Computed values

Compound, Symmetry, Case, Functional, Remark, Result
AlN, -, "diffusion of Al-site Mg via Al vacancies, -4 charge state", DFT-r2SCAN, "The guest and the vacancy have formal charges of one sign, so they may repel, and be kept together only by the definition; this method missed its lab check", migration barrier in the (0 0 1) plane 2.38 eV
WOF4, "I4, no. 79", N_O defect, r²SCAN+rVV10 with HSE06 band edges, further charges may be stable, (3+/+) charge transition level above the VBM 1.75 eV; (3+/+) charge transition level below the CBM 4.53 eV; (0/-) charge transition level above the VBM 3.73 eV; (0/-) charge transition level below the CBM 2.55 eV
(10-11) Cu3Cr8SnS16 surface, "R3m, no. 160", "top layer S (out of 3 S), then S, Cu and 2 Cr", DFT-r2SCAN, -, electron work function 5.70 eV
(100) inverse trirutile Cr2WO6 surface, -, "top layer 3 O, then Cr2W, from the bulk band edges", r²SCAN+U, -, valence band maximum below the vacuum level 7.50 eV
Sr2GeSe4, "Ama2, no. 40", "V_Se defect, Wyckoff 8c, x = 0.06, y = 0.28, z = 0.14, in the chemical potential limit that most favors the defect", r²SCAN+rVV10 with HSE06 band edges, further charges may be stable, ΔEf(q = +2) with the Fermi energy at the VBM 0.01 eV; ΔEf(q = +1) with the Fermi energy at the VBM 0.71 eV; ΔEf(q = 0) with the Fermi energy at the VBM 1.58 eV
TaTiGaC, "P63/mmc, no. 194", random alloy, DFT-r2SCAN, -, formation energy -0.76 eV/atom
SrZrO3, Pnma, "(100) surface, ending in 2 O over SrO", DFT-r2SCAN, -, occupied surface-state energy referenced to the valence band top 0.41 eV; azimuthally averaged tensile surface stress 0.8 N/m
Zn2Si2AsP3, "C2, no. 5", "C_P defect, 2b lattice site, (x, y, z) = (0, 0.74, 0.5), growth limit where this defect forms most easily", r²SCAN with HSE06 band edges, -, defect formation energy with EF halfway between the VBM and CBM 1.52 eV